Computed values

ordered Cd0.5Hg0.5Se in P-4m2, #115, -3% biaxial strain in the (001) plane; Stillinger-Weber (force field); wavenumber of the lowest-lying optical phonon at the Brillouin zone centre (negative if imaginary) 82.45 cm^-1
molybdenum niobium sulfide (MoNbS4) in P-6m2, #187; r2SCAN+D3(BJ); formation energy -1.15 eV atom⁻¹